Calculated properties

compound, symmetry, case, functional, formation energy [eV]
HgZn3S4, Pm, "neutral S vacancy (site 3 of 4), under +2% of biaxial strain in the (010) plane ({11-20} on the underlying hexagonal axes), 32-atom cell, from the pure elements", GGA-PBEsol, 3.83